Within r2SCAN meta-GGA, the (211) surface of Ba2InNbO6 (Fm-3m) is found to have a surface energy of 1.3 J/m2.
Within r2SCAN meta-GGA, Ti3AlC (Pm-3m) is found to have a root-mean-square Fermi velocity of 3.27 10⁵ m/s, a plasma frequency along a of 3.14 eV, a plasma frequency along b of 3.14 eV and a plasma frequency along c of 3.14 eV.
tetragonal Er2 O6 Te1 (P42/mnm) was studied in HSE06 hybrid DFT (remark: 4f levels left out), where its calculated least direct gap equals 4.80 eV and its calculated band gap with spin-orbit coupling equals 4.80 eV.
Within PBEsol+DMFT at 600 K with no U on the anions, paramagnetic, from the conductivity under 0.5 eV, orthorhombic Mn2 O8 V3 (Pca21) (double counting: following, bands: pbesol, kelvin: 600, wavelength: 633) (remark: as a metal, which may be false) is found to have a plasma energy of the conductivity under 0.5 eV by DMFT of 1.44 eV.
Within Meep, on r2SCAN, cubic Ba2 Ni1 O6 Re1 (Fm-3m) is found to have a contrast of the mask's dense lines of 99.9 % and a mask's difference in best focus between two pitches of 16.6 nm.
Within PBE0, orthorhombic Ga4 K2 O7 (C2221) is found to have an electronic permittivity of 2.84, a lowest optical vibration at Γ of -23 cm⁻¹ and a highest vibration at Γ, with the longitudinal shift of 883 cm⁻¹.
orthorhombic O5 Sc2 Sr2 (Pbam) was studied in r2SCAN meta-GGA, where its calculated band gap equals 3.3 eV.
Within r2SCAN meta-GGA, cubic Ag1 Cr2 Te4 (Fd-3m) is found to have a net moment of 0.8 μB/atom.
Within AMSET without the carriers' screening of phonons (r2SCAN's bands fitted to HSE06's, with spin-orbit coupling), tetragonal C1 N2 Zn1 (I-42d) is found to have a mobility of holes at 600 K by AMSET of 2 cm²/(V s), a peak power factor with holes at 600 K by AMSET of 5.9 μW/(cm K²), a Seebeck coefficient with 10¹⁹ holes per cm³ at 600 K by AMSET of 561 μV/K, a peak figure of merit with holes at 600 K for an assumed lattice of 0.30, a mobility of holes at 600 K by AMSET along the second-best axis of 1 cm²/(V s) and a rate at which polar phonons scatter holes in the pure crystal at 600 K of 454.3 per ps.
chalcopyrite AgAlSe2 (I-42d) was studied in r2SCAN+rVV10, where its lattice thermal conductivity along a at 300 K by the Boltzmann equation in r2SCAN equals 0.76 W/(m K), its lattice thermal conductivity along b at 300 K by the Boltzmann equation in r2SCAN equals 0.76 W/(m K), its lattice thermal conductivity along c at 300 K by the Boltzmann equation in r2SCAN equals 0.61 W/(m K), its free path beyond which half of the heat is carried at 300 K by the Boltzmann equation in r2SCAN equals 4.2 nm, its mean lattice thermal conductivity with one isotope of each element at 300 K by the Boltzmann equation in r2SCAN equals 0.71 W/(m K) and its share of the heat-carrying phonons' scattering that is by four-phonon collisions at 300 K by the Boltzmann equation in r2SCAN equals 37.5 %.
Within r2SCAN meta-GGA, orthorhombic Be1 N1 Zr3 (Cmcm) is found to have a shear modulus of 88 GPa and a Young's modulus of 217 GPa.
Within r2SCAN+rVV10, ErBi2O4I (P4/mmm) (remark: 4f moments left out) is found to have a net moment of 0.0 μB/atom.
Within r2SCAN+rVV10, RbSF5 (Pnma) is found to have a density of 3.23 g/cm³, an energy above competing phases of -37 meV/atom and a cohesive energy of 3.37 eV/atom.
Within r2SCAN+rVV10, from the Fermi surface, tetragonal Na1 Pb4 S5 (I4/m) is found to have a mean plasma frequency of 2.77 eV.
Within r2SCAN, from the optical spectrum, MgTi2O4 (R3m) is found to have a plasma energy of the free electrons of 0.93 eV.
The (10-1) surface of Cs2N2F (C2/m) was studied in r2SCAN meta-GGA, where its surface energy equals 0.1 J/m2.
monoclinic N5 Sc1 Zr4 (C2/m) was studied in r2SCAN meta-GGA, where its bulk modulus equals 253 GPa.
thortveitite-type Sc2Ge2O7 (C2/m) was studied in MPB, on r2SCAN with the gap of HSE06, where its shortest wavelength at which a waveguide's dispersion is anomalous equals 609 nm.
Within HSE06 hybrid DFT, orthorhombic Sn1 Te3 Tl2 (Pnma) is found to have a calculated band gap of 0.9 eV.
Within r2SCAN meta-GGA, hexagonal Cs1 O2 Tl1 (P63/mmc) is found to have an energy of formation of -1.1 eV/atom.
Within Boltzmann equation in r2SCAN, with Y's mass set to 157.2, orthorhombic Gd5 O12 Y3 (I212121) (temperature: 300, grain: 20, mass of: Y, mass: 157.2) is found to have a mean width of the phonons, as a share of their frequency, at 300 K by the Boltzmann equation in r2SCAN, with one element's mass changed of 1.42 %, a share of the lattice thermal conductivity that is tunnelling between modes at 300 K by the Boltzmann equation in r2SCAN, with one element's mass changed of 6.87 %, a share of the heat-carrying phonons' scattering that is by four-phonon collisions at 300 K by the Boltzmann equation in r2SCAN, with one element's mass changed of 2.6 % and a free path beyond which half of the heat is carried at 300 K by the Boltzmann equation in r2SCAN, with one element's mass changed of 135.1 nm.
Within r2SCAN meta-GGA, the orthorhombic Rh1 Sc1 Si2 (1 1 0) surface (Pnma) is found to have a surface energy of 1.8 J/m2.
orthorhombic Au2 Ga1 In1 (Pmmn) was studied in r2SCAN meta-GGA, where its volume equals 20 Å³/atom.
tetragonal Ca4 In1 O5 (I4/m) (wavelength: 633, thickness: 10) was studied in PBEsol, from the optical spectrum, where its plasma energy of the free electrons equals 2.17 eV.